First-principles data

According to HSE06+SOC, the junction between In₀.₁₂₅Ga₀.₈₇₅As₀.₁₂₅Sb₀.₈₇₅ and In₀.₂₅Al₀.₃₇₅Ga₀.₃₇₅As₀.₂₅Sb₀.₇₅, pseudomorphic on GaSb(001) has an E_c(In₀.₂₅Al₀.₃₇₅Ga₀.₃₇₅As₀.₂₅Sb₀.₇₅) - E_c(In₀.₁₂₅Ga₀.₈₇₅As₀.₁₂₅Sb₀.₈₇₅) of 0.183 eV, an E_v(In₀.₁₂₅Ga₀.₈₇₅As₀.₁₂₅Sb₀.₈₇₅) - E_v(In₀.₂₅Al₀.₃₇₅Ga₀.₃₇₅As₀.₂₅Sb₀.₇₅) of 0.224 eV, a calculated bandgap of In₀.₁₂₅Ga₀.₈₇₅As₀.₁₂₅Sb₀.₈₇₅ of 0.404 eV and a calculated bandgap of In₀.₂₅Al₀.₃₇₅Ga₀.₃₇₅As₀.₂₅Sb₀.₇₅ of 0.811 eV.

According to r²SCAN+rVV10 with HSE06 band edges, the Fm-3m NaCl(100)/R-3m CdCN₂(01-12) interface has an E_v(NaCl) - E_v(CdCN₂) of -1.88 eV and an E_c(NaCl) - E_c(CdCN₂) of 1.21 eV.

According to DFT-r2SCAN, an AlLa/a-HfSiO₄ stack (remark: a learned potential made the glass; this method failed a lab check: effective work function on HfO₂) has an EWF of 3.66 eV.

According to r²SCAN+rVV10, P-4m2 AlInAs₂(100) [zincblende (110)] covered by Fm-3m SrF₂(110) has an ideal work of separation (W_sep) of 1.13 J/m2, a minimum atom–atom distance between film and substrate of 1.79 Å and an interface dipole of -2.68 eV.

At the DFT-r2SCAN level, YB₃ [Pmc2₁, orthorhombic] (partner: Mg(0001)) shows a work of adhesion W_ad on Mg(0001) (r2SCAN) of 1.65 J/m2.

According to r²SCAN+rVV10, P63/mmc MoSe2(0001) on R-3m NaN3(01-12) has an ideal work of separation (W_sep) of 0.250 J/m2, a minimum atom–atom distance between film and substrate of 3.28 Å and an interface dipole of 0.211 eV.

According to DFT-r2SCAN, Ti5SnN2 [Cmmm] has an E_form of -1.17 eV per atom.

At the r²SCAN+rVV10 with HSE06 band edges level, the P4/nmm Bi₂OS₂(001)/Fm-3m MgSe(100) interface shows an E_v(Bi₂OS₂) - E_v(MgSe) of -0.160 eV and an E_c(Bi₂OS₂) - E_c(MgSe) of -1.76 eV.